Simulation summary

With r2SCAN meta-GGA, we obtain for KLaC2O6 (space group C2/c, #15) a La quadrupolar coupling constant CQ (absolute value) of 19.2 MHz, a max. NQR freq. (La) of 3.90 MHz, an electric field gradient (EFG) Vzz at carbon nuclei of 2.96 ×10²¹ V/m² and an EFG asymmetry parameter η at the C site of 0.23.

Calculations on Ag4Ba2SbAs3 (space group P-4m2, #115) with r2SCAN meta-GGA yield a Sb quadrupolar coupling constant CQ (absolute value) of 416 MHz and a max. NQR freq. (Sb) of 125 MHz.

Calculations on Na3MoCl6 (sodium molybdenum chloride) (space group P-31c, #163) with r²SCAN+U+rVV10 yield a Cl quadrupolar coupling constant CQ (absolute value) of 19.9 MHz and a max. NQR freq. (Cl) of 10.0 MHz.

With r2SCAN meta-GGA, we obtain for CaAgZnGa2 (space group I-4m2) a Ga quadrupolar coupling constant CQ (absolute value) of 1.18 MHz and a max. NQR freq. (Ga) of 0.603 MHz.

Calculations on C13H15ClO (space group P-1, #2) with r²SCAN+rVV10 yield a Cl quadrupolar coupling constant CQ (absolute value) of 68.6 MHz and a max. NQR freq. (Cl) of 34.4 MHz.

Calculations on Cs2CaInSb2 (cesium calcium indium antimonide) (space group Ibam, #72) with r²SCAN+rVV10 yield a Ca quadrupolar coupling constant CQ (absolute value) of 1.33 MHz, a max. NQR freq. (Ca) of 0.257 MHz, an electric field gradient (EFG) Vzz at indium nuclei of -3.26 ×10²¹ V/m², an EFG asymmetry parameter η at the In site of 0.37, an In quadrupolar coupling constant CQ (absolute value) of 60.8 MHz and a max. NQR freq. (In) of 10.0 MHz.

Calculations on CaCu2F8 (space group I422) with r2SCAN meta-GGA yield a Cu quadrupolar coupling constant CQ (absolute value) of 129 MHz, a max. NQR freq. (Cu) of 64.3 MHz, an electric field gradient (EFG) Vzz at fluorine nuclei of 20.6 ×10²¹ V/m² and an EFG asymmetry parameter η at the F site of 0.12.

With r²SCAN+rVV10, we obtain for ReAg3Br6Cl2 (space group C2/m, #12) a Cl quadrupolar coupling constant CQ (absolute value) of 26.7 MHz and a max. NQR freq. (Cl) of 14.1 MHz.

Calculations on HfZnAl (space group P-6m2) with r2SCAN meta-GGA yield a Zn quadrupolar coupling constant CQ (absolute value) of 9.62 MHz, a max. NQR freq. (Zn) of 2.89 MHz, an electric field gradient (EFG) Vzz at aluminum nuclei of 1.65 ×10²¹ V/m², an EFG asymmetry parameter η at the Al site of 0.00, an Al quadrupolar coupling constant CQ (absolute value) of 5.86 MHz and a max. NQR freq. (Al) of 1.76 MHz.

With r2SCAN meta-GGA, we obtain for ScZr2Au6 intermetallic (space group C2/m, #12) a Zr quadrupolar coupling constant CQ (absolute value) of 14.2 MHz and a max. NQR freq. (Zr) of 4.20 MHz.

With r²SCAN+U, we obtain for CaCoSnO4 (calcium cobalt tin oxide) (space group Imma, #74) a Co quadrupolar coupling constant CQ (absolute value) of 105 MHz, a max. NQR freq. (Co) of 22.0 MHz, an electric field gradient (EFG) Vzz at tin nuclei of -10.0 ×10²¹ V/m² and an EFG asymmetry parameter η at the Sn site of 0.77.

Calculations on RbVF4 (rubidium vanadium fluoride) (space group Cmmm, #65) with r²SCAN+U yield a V quadrupolar coupling constant CQ (absolute value) of 8.77 MHz and a max. NQR freq. (V) of 1.72 MHz.

Calculations on Sr3Ba3Sb2P4 (space group P-62m, #189) with r²SCAN+rVV10 yield a Sr quadrupolar coupling constant CQ (absolute value) of 15.4 MHz, a max. NQR freq. (Sr) of 2.56 MHz, an electric field gradient (EFG) Vzz at antimony nuclei of 43.6 ×10²¹ V/m², an EFG asymmetry parameter η at the Sb site of 0.00, a Sb quadrupolar coupling constant CQ (absolute value) of 573 MHz and a max. NQR freq. (Sb) of 172 MHz.

Calculations on CaGaNbO5 (space group C2/c) with r2SCAN meta-GGA yield a Ga quadrupolar coupling constant CQ (absolute value) of 13.3 MHz, a max. NQR freq. (Ga) of 6.79 MHz, an electric field gradient (EFG) Vzz at niobium nuclei of 5.80 ×10²¹ V/m², an EFG asymmetry parameter η at the Nb site of 0.54, a Nb quadrupolar coupling constant CQ (absolute value) of 44.8 MHz and a max. NQR freq. (Nb) of 7.29 MHz.

Calculations on C9H5CrNO4 (space group P2_1/c, #14) with r²SCAN+rVV10 yield a Cr quadrupolar coupling constant CQ (absolute value) of 14.7 MHz and a max. NQR freq. (Cr) of 7.93 MHz.

Calculations on Pt2InBi (space group P-6m2) with r2SCAN meta-GGA yield a Bi quadrupolar coupling constant CQ (absolute value) of 95.1 MHz and a max. NQR freq. (Bi) of 15.9 MHz.